Q: What does ωB97M-V/C-PCM//B3LYP-D4 give for the aqueous HCl etch reaction that breaks the In-O bond of [In(OH)3-OSi(OH)3]⁻ (In-silicate model cluster) (explicit solvation by 3 further H2O, 1 mol/L etchant with its constituents already together, a pathway other than the lowest identified, initiated by coordination of the new group to the metal) (remark: this method missed its lab check; the metal has fewer neighbors than in many solids, so may react far more easily than its film; the metal may hold too few waters; ωB97M-V's barriers on metals are below measured ones; forms with a further bridge, which can be much lower, were left out)?
A: The Gibbs energy barrier at 25 °C (largest rise from the reactants or any minimum reached first) is 34.5 kJ/mol.

Q: What does LC-ωPBE-D3(BJ)/SMD//B3LYP-D4 give for H2O2-mediated cleavage of the Zr–N bond in aqueous solution (O–O bond preserved, oxidised zirconium nitride surface modelled as a Zr(OH)3-NHZr(OH)3 cluster) (pathway with the entering group first bound to the metal, at 1 M etchant with 3 more explicit waters) (remark: this method missed its lab check; the metal has fewer neighbors than in many solids, so may react far more easily than its film; the metal may hold too few waters; ωB97M-V's barriers on metals are below measured ones; forms with a further bridge, which can be much lower, were left out)?
A: The Gibbs energy barrier at 25 °C (largest rise from the reactants or any minimum reached first) is 61.2 kJ/mol and the log10 of the Eyring rate per bond in s⁻¹ (25 °C, 1 mol/L of etchant) is 2.1.

Task: estimate the PBE0-D3(BJ)/SMD//B3LYP-D4 result for SiH3-SiH3 as a silicon cluster model, Si-Si bond oxidized by HO2⁻(aq) (6 extra explicit H2O, [etchant] = 1 M, multistep oxidation, not the lowest path found) (remark: this method missed its lab check).
Answer: Gibbs energy barrier at 25 °C (largest rise from the reactants or any minimum reached first) 60.7 kJ/mol

Q: What does ωB97M-V/C-PCM//B3LYP-D4 give for H3PO4-assisted hydrolysis of the Si–Ge bond in the SiGe cluster model Si(GeH3)2(OH)-GeH3 in aqueous solution (microsolvated by 3 extra waters, 1 mol/L etchant, associative route, not the most favorable path found) (remark: this method missed its lab check; ωB97M-V's barriers for Ge and SiGe are far above those from measured etch rates)?
A: The Gibbs energy barrier at 25 °C (largest rise from the reactants or any minimum reached first) is 108.1 kJ/mol.

Task: estimate the PBE0-D3(BJ)/SMD//B3LYP-D4 result for attack by H2O2, with retention of its O–O bond, that ruptures the Si–O bond of a Si(OSiH3)(OH)2-OSiH3 cluster representing SiO2 in aqueous medium (microsolvated by 3 extra waters, 1 mol/L etchant, associative route, not the most favorable path found) (remark: this method missed its lab check).
Answer: Gibbs energy barrier at 25 °C (largest rise from the reactants or any minimum reached first) 86.3 kJ/mol

Q: What does ωB97M-V/SMD//B3LYP-D4 give for the aqueous cleavage of the Zr-N bond of Zr(OH)3-NH2 (a cluster model of the oxidised surface of a nitride of Zr) by F⁻ (3 further explicit waters, etchant at 1 mol/L, a path on which the metal first binds the new group) (remark: this method missed its lab check; the metal has fewer neighbors than in many solids, so may react far more easily than its film; the metal may hold too few waters; ωB97M-V's barriers on metals are below measured ones)?
A: The Gibbs energy barrier at 25 °C (largest rise from the reactants or any minimum reached first) is 38.4 kJ/mol and the log10 of the Eyring rate per bond in s⁻¹ (25 °C, 1 mol/L of etchant) is 6.1.

Task: estimate the ωB97M-V/C-PCM//B3LYP-D4 result for the reaction in water of the OH⁻ anion with the silicon nitride model compound Si(OH)3-NH2 to break the Si–N bond (2 additional explicit water molecules, 1 M etchant, associative mechanism) (remark: this method missed its lab check; ωB97M-V's Si-N barriers are far below those from measured etch rates).
Answer: Gibbs energy barrier at 25 °C (largest rise from the reactants or any minimum reached first) 36.4 kJ/mol and log10 of the Eyring rate per bond in s⁻¹ (25 °C, 1 mol/L of etchant) 6.4

Task: estimate the ωB97M-V/C-PCM//B3LYP-D4 result for Si–C scission (cluster: Si(OH)3-CH3, model for: low-k OSG, etchant: aq. HF2⁻) (6 additional explicit water molecules, 1 M etchant, associative mechanism) (remark: this method missed its lab check).
Answer: Gibbs energy barrier at 25 °C (largest rise from the reactants or any minimum reached first) 153.2 kJ/mol and log10 of the Eyring rate per bond in s⁻¹ (25 °C, 1 mol/L of etchant) -14.0

Task: estimate the ωB97M-V/C-PCM//B3LYP-D4 result for the aqueous cleavage of the Si-Si bond of SiHF2-SiH3 (a cluster model of silicon) by water (helped by NH3) (3 further explicit waters, etchant at 1 mol/L, an alternative to the lowest path found, associative path) (remark: this method missed its lab check).
Answer: Gibbs energy barrier at 25 °C (largest rise from the reactants or any minimum reached first) 54.1 kJ/mol

Q: What does PBE0-D3(BJ)/SMD//B3LYP-D4 give for the aqueous cleavage of the Si-Ge bond of SiH2(GeH3)-GeH3 (a cluster model of SiGe) by HF (6 further explicit waters, etchant at 1 mol/L, an alternative to the lowest path found, associative path) (remark: this method missed its lab check; ωB97M-V's barriers for Ge and SiGe are far above those from measured etch rates)?
A: The Gibbs energy barrier at 25 °C (largest rise from the reactants or any minimum reached first) is 100.9 kJ/mol.

Q: What does PBE0-D3(BJ)/SMD//B3LYP-D4 give for Ge–O bond cleavage in Ge(OH)3-OSiH3 (a cluster model of SiGe oxide) by H3PO4 in aqueous solution (no added explicit waters, c(etchant) = 1 mol dm⁻³, alternative associative mechanism, the lowest path found being another) (remark: this method missed its lab check)?
A: The Gibbs energy barrier at 25 °C (largest rise from the reactants or any minimum reached first) is 47.9 kJ/mol.

Q: What does ωB97M-V/SMD//B3LYP-D4 give for the aqueous Si-Si bond oxidation reaction SiH2(SiH3)-SiH3 + H2O2 (cluster model of silicon) (2 extra explicit H2O, [etchant] = 1 M, multistep oxidation, not the lowest path found) (remark: this method missed its lab check; a structure keeps a stray imaginary mode)?
A: The Gibbs energy barrier at 25 °C (largest rise from the reactants or any minimum reached first) is 123.1 kJ/mol.